Simulation summary

Within DFT (r2SCAN), a Cl–Ga defect pair (Cl_{C}–Ga_{Si}) in 4H-SiC [P6_3mc] (4H polytype, charge +2, on the C site with 4 Si at 1.89 Å and the Si site with 4 C at 1.89 to 1.90 Å, atom: Ga with 3 C at 1.93 Å and 1 Cl at 2.37 Å, part of the defect) is found to have a net Bader charge on Ga in the ground state of 1.25 e.
A surface Ga atom (bonded to 3 N, and to O of the adsorbate; level with the adsorbate-free surface's top heavy atom; one of 2 alike) beside reacted RuO4 (split into O3Ru (on Ga and N) and O (on Ga)) on bare GaN(10-10) surface (surface concentration Γ = 1.01 nm⁻²) was studied in r²SCAN on r²SCAN+rVV10 geometries (remark: other products may be lower), where its Ga Bader charge (ground state) equals 1.66 e, its Bader charge on core-ionised Ga, counting the hole's positive charge equals 1.98 e and its initial-state Ga 2p3/2 CLS range over like atoms (max − min) equals 0.19 eV.
C on O's site next to Ga on Zr's site in monoclinic ZrO2 [P21/c] (charge +3, on the O site with 3 Zr at 2.05 to 2.16 Å, atom: Ga with 1 C at 1.92 Å and 4 O at 1.92 to 2.00 Å, part of the defect) was studied in DFT (r2SCAN), where its net Bader charge on Ga in the ground state equals 1.81 e.
Within r²SCAN on r²SCAN+rVV10 geometries, a Ga atom (in C4H10GaO; bonded to O and C, and to 2 O of the surface) of the adsorbed product of the step O-GaEt2* + N2O → O-GaEt(OEt)* + N2 (earlier: GaEt3 binds at O-H and loses Et as C2H6) on hydroxylated β-Ga2O3(010), with 5.8 terminal OH and 5.8 bridging OH per nm² (coverage 0.73 per nm²) (remark: the product may have lower forms) is found to have a Ga Bader charge (ground state) of 1.67 e, a Bader charge on core-ionised Ga, counting the hole's positive charge of 2.01 e and a number of electrons gained by the adsorbate on core-hole formation from Bader analysis, which overestimates the charge transfer of 0.31.